Calculated properties

[PBE] PTeAsSe2, sheet, +1.5% uniaxial strain in its plane, at right angles to a shortest lattice vector (remark: doubtful): electron affinity = 4.63 eV